Simulation summary

crystal	space group	case	method	remark	result
ordered K₀.₅Rb₀.₅Au	P4/mmm	-	r2SCAN+D3(BJ)	doubtful: the gap is so narrow that the bands may be crossed or inverted	calculated smallest direct gap 1.547 eV
TaW2B6	R-3m	-1% uniaxial strain along [11-20]	r²SCAN	-	lattice parameter along the a axis 5.286 Å; unit-cell parameter c 9.942 Å; density ρ 12.78 g/cc; mean distance to the closest neighbouring atom 1.935 Å; shortest center-to-vertex distance in the W coordination polyhedron 2.321 Å; longest W–neighbour distance in the first coordination sphere 2.504 Å